We ran HSE06 on r2SCAN geometries on a Zn atom (bonded to 3 O; to 4 O without the defect; 2.10 Å from the defect) at an O vacancy (charge 0; the missing O was bonded to 2 Ga and 1 Zn; nearest metals In at 2.1 Å, Zn at 2.1 Å, Ga at 2.2 Å, Ga at 2.9 Å and In at 3.2 Å) in glassy InGaZnO4 (remark: such values missed their lab check; a learned potential made the glass) and found that its ⁶⁷Zn quadrupolar coupling constant C_Q is 12.3 MHz.
We ran r²SCAN on a Zn atom (bonded to 4 O; 3.90 Å from the defect) at an O vacancy holding one H (charge +1; as H on metal; the missing O was bonded to 1 In and 2 Ga; nearest metals Ga at 1.9 Å, Ga at 1.9 Å, In at 2.7 Å, Zn at 3.4 Å and In at 3.5 Å) in amorphous In-Ga-Zn-O (In:Ga:Zn = 1:3:2) (remark: such values missed their lab check; a learned potential made the glass) and found that its ⁶⁷Zn quadrupolar coupling constant C_Q is -20.0 MHz and its electric-field-gradient (EFG) asymmetry η is 0.29.
When a Zn atom (bonded to 4 O at 1.91 to 2.02 Å) in amorphous In-Ga-Zn-O (In:Ga:Zn = 1:1:4) (defect-free, quenched sample 1) is calculated with r2SCAN with semicore states (remark: such values missed their lab check; a learned potential made the glass), the ⁶⁷Zn quadrupolar coupling constant C_Q is 14.7 MHz.
When a Zn atom (bonded to 4 O; 2.60 Å from the defect) at interstitial H (charge -1; as a hydroxyl; nearest metals Zn at 2.4 Å, Zn at 2.5 Å, Zn at 2.6 Å, Zn at 2.6 Å and Zn at 2.7 Å) in amorphous In-Zn oxide (In:Zn = 1:3) is calculated with HSE06 on r2SCAN geometries (remark: such values missed their lab check; a learned potential made the glass; it may ionize in a larger cell; metals trap two of the electrons, and in HSE06 such forms are almost never as stable as charge +1), the ⁶⁷Zn quadrupolar coupling constant C_Q is 22.0 MHz.
When a Zn atom (bonded to 4 O; 2.43 Å from the defect) at interstitial H (charge -1; as a hydroxyl; nearest metals Zn at 2.4 Å, Zn at 2.4 Å, In at 2.6 Å, In at 2.7 Å and In at 2.9 Å) in amorphous In-Ga-Zn-O (In:Ga:Zn = 3:1:2) is calculated with LAK on r2SCAN geometries (remark: such values missed their lab check; a learned potential made the glass; the structure isn't a minimum in HSE06; it may ionize in a larger cell; metals trap two of the electrons, and in HSE06 such forms are almost never as stable as charge +1; includes a lasting rearrangement of the glass), the ⁶⁷Zn quadrupolar coupling constant C_Q is 27.5 MHz.
We ran r²SCAN on a Zn atom (bonded to 4 O at 1.88 to 2.17 Å) in amorphous In-Ga-Zn-O (In:Ga:Zn = 1:2:1) (defect-free, quenched sample 1) (remark: such values missed their lab check; a learned potential made the glass) and found that its ⁶⁷Zn quadrupolar coupling constant C_Q is 24.9 MHz and its electric-field-gradient (EFG) asymmetry η is 0.81.
When a Zn atom (bonded to 5 O; 3.43 Å from the defect) at interstitial H (charge -1; as a hydroxyl; nearest metals Ga at 2.2 Å, Ga at 2.4 Å, Zn at 2.4 Å, Zn at 2.6 Å and Zn at 2.7 Å) in a-Ga-Zn-O (cation ratio Ga:Zn = 1:1) is calculated with LAK on r2SCAN geometries (remark: such values missed their lab check; a learned potential made the glass; metals trap two of the electrons, and in HSE06 such forms are almost never as stable as charge +1; includes a lasting rearrangement of the glass), the ⁶⁷Zn quadrupolar coupling constant C_Q is 12.1 MHz.
When a Zn atom (bonded to 4 O; 3.26 Å from the defect) at interstitial H (charge -1; as H on metal; nearest metals Zn at 1.6 Å, In at 1.9 Å, In at 3.0 Å, Zn at 3.3 Å and Zn at 3.3 Å) in amorphous In-Ga-Zn-O (In:Ga:Zn = 2:2:1) is calculated with r²SCAN (remark: such values missed their lab check; a learned potential made the glass; usually not the lowest form at this charge; includes a lasting rearrangement of the glass), the ⁶⁷Zn quadrupolar coupling constant C_Q is -26.9 MHz and the electric-field-gradient (EFG) asymmetry η is 0.43.
We ran r²SCAN on a Zn atom (bonded to 4 O; 3.52 Å from the defect) at an O vacancy holding one H (charge -1; as H on metal; the missing O was bonded to 1 In and 2 Ga; nearest metals Ga at 2.0 Å, In at 2.1 Å, Ga at 2.2 Å, Ga at 2.6 Å and Ga at 3.4 Å) in amorphous In-Ga-Zn-O (In:Ga:Zn = 2:3:1) (remark: such values missed their lab check; a learned potential made the glass; it may ionize in a larger cell; metals trap two of the electrons, and in HSE06 such forms are almost never as stable as charge +1) and found that its ⁶⁷Zn quadrupolar coupling constant C_Q is -33.0 MHz and its electric-field-gradient (EFG) asymmetry η is 0.62.
When a Zn atom (neighbours O at 2.02, 2.10, 2.15 and 2.27 Å; H at 1.69 Å; nearest metal In at 3.01 Å; 1.69 Å from the defect) at an O vacancy holding two H (charge 0; as two H on metals; the missing O was bonded to 1 In and 3 Zn; nearest metals Zn at 1.8 Å, In at 2.1 Å, Zn at 2.1 Å, Zn at 2.6 Å and Zn at 3.5 Å) in amorphous In-Ga-Zn-O (In:Ga:Zn = 1:1:2) is calculated with r²SCAN (remark: such values missed their lab check; a learned potential made the glass), the ⁶⁷Zn quadrupolar coupling constant C_Q is -12.6 MHz and the electric-field-gradient (EFG) asymmetry η is 0.19.
When a Zn atom (bonded to 5 O; to 4 O without the defect; 3.00 Å from the defect) at interstitial H (charge -1; as a hydroxyl; nearest metals Zn at 2.3 Å, Zn at 2.4 Å, Zn at 2.5 Å, In at 2.5 Å and Zn at 2.7 Å) in amorphous In-Ga-Zn-O (In:Ga:Zn = 2:1:3) is calculated with LAK on r2SCAN geometries (remark: such values missed their lab check; a learned potential made the glass; it may ionize in a larger cell; metals trap two of the electrons, and in HSE06 such forms are almost never as stable as charge +1; includes a lasting rearrangement of the glass; the sign means little, as η is near 1), the ⁶⁷Zn quadrupolar coupling constant C_Q is 14.6 MHz.
We ran r2SCAN with semicore states on a Zn atom (bonded to 4 O at 1.91 to 2.09 Å) in a-In-Zn-O (cation ratio In:Zn = 1:1) (defect-free, quenched sample 4) (remark: such values missed their lab check; a learned potential made the glass) and found that its ⁶⁷Zn quadrupolar coupling constant C_Q is 17.1 MHz.